Computed values

Co at the (20-21)[1-210] symmetric tilt grain boundary in hcp Ru, substituting for Ru, 1.39 solute atoms per nm²; DFT-LDA (remark: the functionals differ on the solute's moment); Co impurity moment 0.00 Bohr magnetons
Co solute at the Σ13(431)[-111] symmetric tilt grain boundary of fcc Cu, solute in place of Cu, solute density per area 3.07 nm⁻²; GGA-PBEsol; Co impurity moment 1.49 Bohr magnetons